DFT results

Ni2CuAl (space group P4/mmm), (111) surface, ending in Ni2CuAl over Ni2CuAl
functional: r2SCAN meta-GGA
work function Φ: 4.92 eV

As2 W1 (space group C2/m, no. 12)
functional: r2SCAN meta-GGA
closest As–As contact distance: 2.43 Å
minimum W–As interatomic distance: 2.58 Å

O6 Sr3 W1 (space group C2/m, no. 12), (110) face, top layer a half-occupied layer of Sr, then O
functional: r2SCAN meta-GGA
perpendicular relaxation of the outermost strontium atoms away from the slab's central plane: -0.35 Å

As1 Bi1 O4 (space group P2_1/c, no. 14), As self-interstitial (As_i)
functional: HSE06 hybrid DFT
acceptor level (0/1-) above Ev: 3.31 eV
acceptor level (0/1-) below Ec: 1.51 eV

As3 Mg2 P1 Sn2 (space group C2, no. 5), Sn vacancy (V_Sn)
functional: r2SCAN+rVV10 with HSE06 band edges
remark: further charges may be stable
double donor level (2+/1+) above Ev: 0.16 eV
double donor level (2+/1+) below Ec: 1.32 eV
donor level (1+/0) above Ev: 0.29 eV
donor level (1+/0) below Ec: 1.20 eV

O6 Sc3 Y1 (space group P2_1/m, no. 11), Co at the Sc position (Co_Sc), site 2e at 0.17 0.25 0.59
functional: r2SCAN with HSE06 band edges
double acceptor level (1-/2-) above Ev: 4.22 eV
double acceptor level (1-/2-) below Ec: 0.04 eV

Ca1 Pd2 Si2 (space group I4/mmm, no. 139)
functional: r2SCAN meta-GGA
E_f: -0.81 eV atom⁻¹

zinc-blende GaAs, Ga-on-As antisite complexed with Be at the Ga position (Ga_As–Be_Ga)
functional: HSE06 hybrid DFT
spin magnetic moment in the 0 charge state: 1 Bohr magnetons
spin magnetic moment in the -1 charge state: 0 Bohr magnetons
spin magnetic moment in the -2 charge state: 1 Bohr magnetons